DFT results

formula; symmetry; system; functional; remark; result; measured
Ga5AlN6; Cm; uniaxial [010] strain of -3.6%, laterally clamped; SevenNet-l3i5 (machine-learned potential); -; "E_strain 15.73 meV atom⁻¹; uniaxial tensile stress (negative in compression) -12.49 GPa"; -
In2Al3As5; R3m; -; GGA-PBE; -; formation energy from the elements -0.38 eV per atom; -
HfPtS4; P2/m; under uniaxial strain of -1.6% in the [001] direction; rev-vdW-DF2; -; effective mass of electrons 0.43 m_e; -
rock-salt NaBr; Fm-3m; pressure: 3 GPa; GW (G0W0 from PBE); -; calculated minimum direct band gap 6.944 eV; NaBr (rock-salt, Fm-3m) at ambient pressure: band gap = 7.5 eV (approximate)
FeTeS; Pmn2_1; applied [001]–[100] shear of +4.5%; GGA-PBEsol; -; calculated minimum direct band gap 0.474 eV; -
Mn2Fe3Ni7; Fmmm; biaxially strained by +0.5% in the (001) plane; MEAM (force field); -; V/N 11.5 Å³/atom; -
BaSr2PAs; P4mm; -; GGA-PBE; -; "density ρ 3.323 g/cm^3; mean nearest-neighbor separation 2.997 angstrom; a 5.345 angstrom; length of lattice vector c 7.318 angstrom; average distance from the Sr site to its 4 nearest neighbors 3.077 angstrom"; -
ZrHfSiGe; Pmm2; -; GGA-PBEsol; -; formation energy from the elements -0.59 eV per atom; -
Mo3ReSe8; Pmm2; -; GFN1-xTB (tight binding); doubtful: it relaxed to a cell whose proportions differ from the given one's by over 8%; bulk modulus K 42 GPa; -
WS2; -; sheet, -2% biaxial strain in its plane; r²SCAN; -; "E_strain 15.05 meV atom⁻¹; average in-plane stress (tensile positive) -4.177 N/m"; -
CuNi; P4/mmm; -; GGA-PBEsol; -; "a 2.485 angstrom; length of lattice vector c 10.53 angstrom; density ρ 9.369 g/cm^3; mean nearest-neighbor separation 2.457 angstrom"; -
ZnGe2Sn3O6; P4mm; -; DFT-LDA; -; V/N 15.3 Å³/atom; -
CsTi2P2; I4/mmm; in the unit cell of CsMn2P2; GGA-PBEsol; -; "mean nearest-neighbor separation 2.588 angstrom; average distance from the Ti site to its 4 nearest neighbors 2.383 angstrom"; -
Li4Cu2GeSb; P-4m2; biaxially strained by +3.6% in the (100) plane; MACE-MPA-0 (machine-learned potential); -; V/N 15.5 Å³/atom; -
Rb2V2Zn5Sb2; Cmcm; -; GGA-PBE; -; formation energy from the elements 0.19 eV per atom; -
InGaSb2; P3m1; -; GGA-PBEsol; -; V/N 31.6 Å³/atom; -
AuHgPb8; C222; -; SevenNet-l3i5 (machine-learned potential); -; V/N 30.6 Å³/atom; -
WMoSi2C4; P3m1; P3m1 ordering, 10% unlike pairs; r²SCAN; -; calculated bandgap energy 0.00 eV; -
CuO; P42/mmc; +0.75% biaxial strain in the (001) plane; GGA-PBE; -; "density of states within about 0.2 eV of the Fermi energy 0.558 states/eV per atom; average Fermi velocity 2.957 10⁵ m/s; E_strain 0.812 meV atom⁻¹; average in-plane stress (tensile positive) 1.413 GPa"; -
Ba2TiPbO6; Amm2; biaxially strained by +3.6% in the (100) plane; GGA-PBEsol; -; effective mass of electrons 0.71 m_e; -
Ti4Si3Ge; Fmmm; under uniaxial strain of +2.4% in the [001] direction; DFT-LDA; -; density of states within about 0.2 eV of the Fermi energy 0.638 states/eV per atom; -
Mo; P63/mmc; -; GGA-PBE; -; "density of states within about 0.2 eV of the Fermi energy 1.368 states/eV per atom; average Fermi velocity 4.926 10⁵ m/s; energy relative to the body-centred cubic (bcc) structure 435.3 meV atom⁻¹"; -
Cs4Ge3S3; Fmm2; pressure: 1.5 GPa; r²SCAN; -; density of states within about 0.2 eV of the Fermi energy 0.262 states/eV per atom; -
Ge2SbScTe5; P3m1; under uniaxial strain of +1% in the [1-100] direction; HSE; -; calculated minimum direct band gap 0.622 eV; -